We ran HSEsol on a (001) film of ScN (scandium mononitride) (about 9 Å thick, with In for the outermost Sc) and found that its calculated smallest direct gap is 1.496 eV.
We ran PBEsol on the (100) surface of ZrO2 (P42/nmc) (7.2 Å film) and found that its ionization potential is 5.9 eV.
When a boron substitutional on nitrogen (next to 5 Hf and 1 V) in Hf3VN4 (Cmmm) (1 in 16) is calculated with PBEsol, the lattice constant a is 6.246 Å, the lattice constant b is 8.861 Å, the lattice constant c is 3.157 Å, the mean distance from the doped site to its 6 nearest neighbours is 2.219 Å and the change in volume per atom is 1.081 %.
When a (001)-oriented orthorhombic iridium monosilicide surface (6.3 Å film) is calculated with r²SCAN (remark: doubtful: it includes the strain energy of another functional's geometry), the surface energy is 2.3 J/m².
We ran PBE on a vanadium substitutional on silicon (site 1 of 2) in BiSi2NbO8 (I-4m2) (1 in 6) and found that its calculated widest gap near the Fermi level is 0.663 eV and its calculated gap between filled and empty levels is 0.028 eV.
When a sheet of CdCl2-type CoCl2 (R-3m) (4 layers) is calculated with PBE+U, the net moment is 1.0 μB per atom.
When Ta3Ge2Si4 (C222) is calculated with optB88-vdW, the density of states within about 0.4 eV of the Fermi level is 0.306 states/eV per atom.
When a (10-10)-oriented wurtzite indium(III) antimonide surface (16.1 Å film) is calculated with PBE, the ionization potential is 4.5 eV. When InSb (F-43m) is measured, the ionisation energy is 4.77 eV (photothreshold).
When the (001) face of LaB12 (lanthanum dodecaboride) (Fm-3m) (11.4 Å film) is calculated with r²SCAN, the density of states within about 0.2 eV of the Fermi level is 0.207 states/eV per atom.
When a neutral carbon vacancy in Y3C2I (P-3m1) (24-atom cell) is calculated with PBE (remark: doubtful), the net spin moment of the cell is 0.124 μB and the largest spin moment on one atom is 0.005 μB.
When the (110) surface of zinc-blende InP (F-43m) (6.3 Å film) is calculated with PBE, the ionization potential is 5.2 eV. In experiments on it, the ionisation energy is 5.69 eV ((110) face, photothreshold).
When a (10-10) film of TaNb2N3 (about 7 Å thick ({11-20} on the underlying hexagonal axes)) is calculated with PBE, the lattice constant a is 5.123 Å, the lattice constant b is 8.664 Å, the mean distance to the nearest neighbour is 2.146 Å and the height between the outermost atoms is 5.750 Å.
We ran PBE on a (0001)-oriented hexagonal lithium antimonide surface (16.7 Å film) and found that its mean distance to the nearest neighbour is 2.681 Å, its distance between the film's outermost nuclei is 14.88 Å and its shortest distance between two atoms is 2.593 Å.
When SrLaSn8 (Amm2) is calculated with LDA (remark: doubtful: it includes the strain energy of another functional's geometry), the energy of mixing from SrSn4 and LaSn4 in the Cmcm structure is -0.010 meV/atom.
We ran PBE on ScB2 (scandium diboride) (Cmmm) and found that its calculated band gap is 0.0 eV. Experiment gives ScB2 (P6/mmm) a band gap of 0 eV (a metal, no gap).
When the (100) surface of Sn (Imma) (11.5 Å film) is calculated with PBEsol, the work function is 4.0 eV. In the lab, Sn (I41/amd) shows a work function of 4.4 eV ((100) face).
When the (11-20) surface of Li2NbBiO6 (R-3) (7.9 Å film) is calculated with PBE, the mean distance to the nearest neighbour is 1.948 Å, the distance between the film's outermost nuclei is 7.243 Å and the shortest distance between two atoms is 1.772 Å.
When a (100)-oriented GaAlN2 surface (Pmn2_1) (9.4 Å film) is calculated with HSE06@PBE, the electron affinity is 3.0 eV.
We ran TPSS on a sulfur substitutional on nitrogen (site 2 of 3) in Zr4TiN5 (R-3m) (20% S) and found that its density of states within about 0.4 eV of the Fermi level is 0.425 states/eV per atom.
We ran SCAN on NbVO4 (F222) and found that its density of states within about 0.4 eV of the Fermi level is 0.259 states/eV per atom, its spin polarisation near the Fermi level is 81.99 % and its largest spin moment on one atom is 1.742 μB.
When Ga4N2PAs (P3m1) is calculated with PBE, the density of states within about 0.4 eV of the Fermi level is 0.077 states/eV per atom.
We ran MACE-MPA-0 (machine-learned potential) on MnNbAs2 (P-3m1) and found that its elastic constant C44 is 121.5 GPa, its Poisson's ratio (Hill average) is 0.202, its longitudinal speed of sound in a polycrystal is 4.708 km/s, its transverse speed of sound in a polycrystal is 2.877 km/s and its elastic Debye temperature is 368.2 K.
When a neutral Ru interstitial in Co2NiRuSi8 (Fmmm) (24-atom cell) is calculated with PBEsol, the largest shift of a host atom is 0.138 Å.
When Ta2N (ditantalum nitride) (P-3m1) is calculated with LDA (remark: doubtful: it includes the strain energy of another functional's geometry), the energy of formation is -1.1 eV per atom. As measured, Ta2N (phase not stated) has a formation enthalpy of -270.9 kJ/mol (298 K).